Simulation summary

modified-fluorite ruthenium oxide, Pt atom occupying a Ru lattice site (Pt_Ru), 1 out of 8 | DFT (PBEsol) | substitution energy E_sub 1.5 eV
CaLaAgSi3 (Fmmm, #69), Ga atom occupying a Si lattice site (Ga_Si) (site 1 of 2), 1 out of 12 | HSE06 hybrid DFT | substitution energy E_sub 0.0 eV
YSc2Rh3 (P4/mmm, #123), Ir atom occupying a Rh lattice site (Ir_Rh) (13-fold site), 1 out of 12 | rMS-RPBEl (remark: doubtful: it includes the strain energy of another functional's geometry) | substitution energy E_sub 0.1 eV
ordered ScSe0.25S0.75 (Cmmm, #65), Br atom occupying a S lattice site (Br_S) (site 1 of 2), 1 out of 12 | DFT (PBEsol) | substitution energy E_sub 2.7 eV
Rh4NiZnIn2 (P4/mmm, #123), Au atom occupying a Zn lattice site (Au_Zn), 1 out of 4 | r2SCAN meta-GGA | substitution energy E_sub 1.3 eV
In3Ga2AlAs6 (Pmm2), Si substituting for Ga, 1 in 4 | DFT (PBEsol) (remark: doubtful) | substitution energy E_sub 1.1 eV
Al3B2P5 (R3m, #160), Cd atom occupying an Al lattice site (Cd_Al) (site 2 of 3), 1 out of 9 | HSE06 hybrid DFT (remark: doubtful: it includes the strain energy of another functional's geometry) | substitution energy E_sub 2.5 eV
Hg6SSe2Te3 (P1, #1), Sb atom occupying a Te lattice site (Sb_Te) (site 1 of 3), 1 out of 9 | HSE06 hybrid DFT | substitution energy E_sub 1.3 eV
Sc3SiC (Pm-3m, #221), Pb atom occupying a Si lattice site (Pb_Si), 1 out of 8 | r2SCAN+rVV10 | substitution energy E_sub -0.2 eV
Hf2S (P63/mmc), Ga substituting for Hf, 1 in 16 | r2SCAN+rVV10 (remark: doubtful: it includes the strain energy of another functional's geometry) | substitution energy E_sub 1.1 eV
eta-Ti3N2, O atom occupying a N lattice site (O_N), 1 out of 14 | HSE06 hybrid DFT (remark: doubtful: it includes the strain energy of another functional's geometry) | substitution energy E_sub -1.3 eV
CaLaPd5P2 (P4/mmm, #123), Sr atom occupying a La lattice site (Sr_La), 1 out of 4 | r2SCAN+SOC (remark: doubtful: it includes the strain energy of another functional's geometry) | substitution energy E_sub 0.8 eV
tritin tetraoxide (Sn3O4) (P2_1/c, #14), Br atom occupying an O lattice site (Br_O) (site 1 of 2), 1 out of 16 | r2SCAN+rVV10 | substitution energy E_sub 4.3 eV
TaFePt2 (P4/mmm, #123), Mo atom occupying a Fe lattice site (Mo_Fe), 1 out of 8 | OFR2 (remark: doubtful: it includes the strain energy of another functional's geometry) | substitution energy E_sub -0.3 eV
indium sulphide (In2S3) (Pbam, #55), Se atom occupying a S lattice site (Se_S) (site 2 of 3), 1 out of 24 | rVV10 | substitution energy E_sub 0.3 eV
Y2ScInN4 (Pmm2, #25), As atom occupying a N lattice site (As_N) (next to 3 In, 2 Sc and 1 Y), 1 out of 16 | PET-MAD-S 1.6 (machine-learned potential) | substitution energy E_sub 2.5 eV
H6AlO4I (C2/c, #15), Te atom occupying an I lattice site (Te_I), 1 out of 4 | DFT (PBEsol) | substitution energy E_sub 2.7 eV
HfZr4TiN6 (P3m1), O substituting for N (site 1 of 6), 1 in 18 | r2SCAN meta-GGA | substitution energy E_sub -1.6 eV
zinc dioxide (ZnO2) (Pa-3, #205), Cu atom occupying a Zn lattice site (Cu_Zn), 1 out of 16 | r2SCAN+D4 | substitution energy E_sub 2.2 eV
Cu6ZnO8 (I4/mmm, #139), Se atom occupying an O lattice site (Se_O), 1 out of 16 | HSE06 hybrid DFT | substitution energy E_sub 2.2 eV
La4Bi2AsN2 (C2/m, #12), In atom occupying a Bi lattice site (In_Bi), 1 out of 6 | optPBE-vdW (remark: doubtful: it includes the strain energy of another functional's geometry) | substitution energy E_sub 0.5 eV
LiZnCl3 (Cmc2_1, #36), Ga atom occupying a Zn lattice site (Ga_Zn), 1 out of 6 | rVV10 | substitution energy E_sub 1.5 eV
W2Mo2CrC5 (Amm2, #38), O atom occupying a C lattice site (O_C) (site 4 of 5), 1 out of 25 | DFT (PBEsol) | substitution energy E_sub -2.0 eV
Hf2AsP (R-3m), Ta substituting for Hf, 1 in 32 | HSE06 hybrid DFT | substitution energy E_sub 1.5 eV